DFT results

Within DFT-r2SCAN, monoclinic Cs<sub>2</sub>Cd<sub>2</sub>SPo<sub>2</sub> [C2/m] (uniaxial [001] strain of +3%) (remark: without LO-TO splitting) is found to have a top zone-centre optical mode of 311 cm⁻¹. rhombohedral Ba<sub>2</sub>BN<sub>2</sub>Br [R-3m] was studied in DFT-PBEsol (remark: without LO-TO splitting), where its top zone-centre optical mode equals 1715 cm⁻¹.